aqueous cleavage of the Si-O bond of SiF3-OAl(OH)3⁻ (a cluster model of a silicate of Al) by water, 3 further explicit waters, in pure water, an alternative to the lowest path found, associative path | LC-ωPBE-D3(BJ)/SMD//B3LYP-D4 (remark: this method missed its lab check; the metal has fewer neighbors than in many solids, so may react far more easily than its film; the metal may hold too few waters; forms with a further bridge, which can be much lower, were left out) | Gibbs energy of activation at 25 °C taken as the largest increase from the reactants or any preceding minimum 55.6 kJ/mol
diamond-cubic Ge (Fd-3m), Al on Ge's site next to a vacancy of Ge, in its lowest form at each charge | DFT (r2SCAN) | P_min (q = -2, E_F at VBM), lowest principal value of the elastic dipole tensor P_ij (P > 0 for expansion) -24.5 eV | intermediate principal value of the elastic dipole tensor (positive = expansive) for charge state -2, Fermi level at the VBM -8.6 eV | largest eigenvalue of the defect force-dipole tensor at charge -2, with the Fermi level at the valence band edge (positive when the defect expands the lattice) -3.2 eV
wurtzite-type GaN with beryllium substituted on 4.17% and hafnium on 4.17% of the cation sites, stress-free, one quasi-random Ga44Be2Hf2N48 cell, uniform polarization reversal through the layered hexagonal structure | HSE06 on r²SCAN+rVV10 geometries (remark: not checked against measurements) | energy barrier for polarization reversal 430.2 meV per formula unit
reactant complex of the gas-phase oxidative addition Ir(acac)(cod) + N2H4 → Ir(acac)(NH2)2(cod), singlet; acac: acetylacetonate, cod: 1,5-cyclooctadiene | PBE0-D3(BJ)//ωB97X-D3(BJ) (remark: not checked against measurements) | enthalpy relative to the separated reactants at 298 K -17.3 kJ/mol
amorphous Na2Si2O5 network, one He atom, at one cell's lowest site, centred 2.87 Å from the nearest atom of the undisturbed glass, closest contact He to Na 2.87 Å, at rest | r²SCAN+rVV10 (remark: a learned potential made the glass) | net atomic charge on He (Bader) -0.01 e | max. glass-atom displacement 0.03 Å | glass strain energy 0.00 eV
gaseous AlCl2(iPr-amd), name: dichloro(N,N'-diisopropylacetamidinato)aluminium | binary-encounter-Bethe (BEB) theory on G0W0 levels//ωB97X-D3(BJ) (remark: not checked against measurements) | electron energy at the ionization cross section maximum 72 eV
an In vacancy near the interface of HfO2 on In-terminated InAs(001), 1.0 Å into the InAs from interface 2, the lower cation-terminated (001) face of InAs against HfO2, at a site bonded to 2 As + 2 O, Fermi level at the VBM of InAs, against tetragonal In | HISS (remark: one site in one model; includes a wider rearrangement of the stack; a hybrid's energy for a metal is a doubtful reference; not checked against measurements) | E_form(q = -2) 5.13 eV | E_form(q = -3) 5.96 eV
ZnTe (space group F-43m) doped with 5.6×10²⁰ cm⁻³ Ga occupying 3.12% of the Zn sublattice, periodic array of neutral dopants, at the undoped r2SCAN+rVV10 lattice, no spin-orbit coupling | LAK on r²SCAN geometries (remark: not checked against measurements; one dopant per cell can't show mixed charge states) | ratio of free-carrier concentration in the host bands to dopant concentration 0.00
C_i near the interface of nitrided SiO2 with polar-face 4H-SiC, 1.2 Å into the amorphous SiO2 from interface 1, the Si face, (0001), of 4H-SiC against nitrided SiO2, bonded to 1 C + 1 H at charge +2, bonded to 1 C + 1 H + 2 Si at charge -2 | hybrid DFT (HSE06) (remark: one site in one model; the defect moves or rebonds away from this site; not converged with the cell's size; this method missed its lab check) | Fermi level above the 4H-SiC VBM at which charge states +2 and +1 have equal formation energy 0.67 eV | depth of the +2/+1 charge transition level below the conduction band edge of 4H-SiC 2.47 eV | +2/+1 trap level above the valence band edge of amorphous SiO2 3.22 eV | (+2/+1) charge transition level below the CBM of amorphous SiO2 4.25 eV
MgZnO2 (Pmc21) with 6.25% of the Zn sites occupied by Si (1.3×10²¹ cm⁻³), ordered alloy, periodic array of neutral dopants, at the undoped r2SCAN lattice, no spin-orbit coupling | TASK on r²SCAN geometries (remark: not checked against measurements) | Fermi level position above the conduction band edge of the undoped host in the rigid-band approximation (RBA) at the same electron count 1.484 eV | Fermi-level DOS of the undoped crystal in the rigid-band approximation (RBA) at the same electron density n 3.4e+21 per eV per cm³
polar orthorhombic ZrO2 with Sn substituting for 6.25% of the cations, (111) film at 0% biaxial strain, one quasi-random Zr30Sn2O64 cell, uniform polarization reversal with oxygen crossing the cation planes, through Pbcm | r²SCAN+rVV10 (remark: not checked against measurements) | energy barrier for polarization reversal 133.5 meV per formula unit | energy difference between the reversed and initial states at fixed dopant positions 0.2 meV per formula unit | switched charge density along c divided by two (P_s) 68.6 μC/cm2 | spontaneous polarization in the film thickness direction 40.0 μC/cm2
a-In–Ga–Zn–O with cation ratio In:Ga:Zn = 1:4:1, Ga atom (bonded to 4 O at 1.81 to 1.88 Å), defect-free, quenched sample 3 | DFT (r2SCAN) (remark: such values missed their lab check; a learned potential made the glass; the sign means little, as η is near 1) | ⁷¹Ga quadrupole coupling constant (C_Q) 14.9 MHz | electric field gradient asymmetry parameter 0.94
ZnSe (F-43m), in shear on (111) along [1-10], other stresses relaxed | DFT (r2SCAN) | ε_⊥ (normal to the slip plane) at shear strain γ = 21% -0.2 % | ε_⊥ (normal to the slip plane) at shear strain γ = 24.5% -0.4 % | ε_⊥ (normal to the slip plane) at shear strain γ = 28% -0.7 % | ε_⊥ (normal to the slip plane) at shear strain γ = 31.5% -1.0 % | ε_⊥ (normal to the slip plane) at shear strain γ = 35% -1.3 % | ε_⊥ (normal to the slip plane) at shear strain γ = 38.5% -1.6 %
diffusion of the pair of substitutional Al and a vacancy on Ti sites along the (011) twin boundary in C54 TiSi2, with a the shortest axis and c the longest | RPBE (remark: not checked against measurements) | migration barrier along [01-1] 2.76 eV
4H-SiC, Mg–C defect pair (Mg_Si–C_Si), 4H polytype, charge +1, spin 3/2, on the hexagonal site of Si and the quasi-cubic site of Si, about Cs symmetry, nucleus: C with 3 C at 1.42 to 1.55 Å, part of the defect, 2.71 Å from the atom with the most spin | r²SCAN on HSE06 geometries (remark: in a test radical the isotropic part was over 25% off the all-electron value) | isotropic HFCC for ¹³C 0.92 MHz | dipolar part of the ¹³C hyperfine interaction, (A∥ − A_iso)/2 -1.19 MHz
amorphous In-Ga-Zn oxide (In:Ga:Zn = 2:1:3), O atom (bonded to 1 In and 3 Zn at 1.90 to 2.06 Å), defect-free, quenched sample 3 | DFT (r2SCAN) (remark: such values missed their lab check; a learned potential made the glass) | C_Q (e²qQ/h) of ¹⁷O 1.71 MHz | electric field gradient asymmetry parameter 0.79